Simulation summary

amorphous indium-zinc oxide (2:1 In:Zn), 11 O atoms (those within 4 Å of the defect) at interstitial H (charge -1; as H on metal; nearest metals Zn at 2.0 Å, In at 2.0 Å, Zn at 2.0 Å, Zn at 2.3 Å and Zn at 3.1 Å) by r2SCAN (remark: not checked against measurements; a learned potential made the glass; it may ionize in a larger cell; usually not the lowest form at this charge; without the cell's charged background, about 0.2 eV higher per unit of positive charge) → mean initial-state O 1s binding-energy shift (relative to the same atoms without the defect) -0.10 eV
amorphous Ga-Zn oxide (Ga:Zn = 2:1), 11 non-hydroxyl O atoms (those within 4 Å of the defect) at interstitial H (charge +1; as a hydroxyl; nearest metals Zn at 2.4 Å, Ga at 2.4 Å, Ga at 2.6 Å, Zn at 2.6 Å and Ga at 2.8 Å) by r2SCAN (remark: not checked against measurements; a learned potential made the glass; includes a lasting rearrangement of the glass; without the cell's charged background, about 0.2 eV higher per unit of positive charge) → mean initial-state O 1s binding-energy shift (relative to the same atoms without the defect) -0.03 eV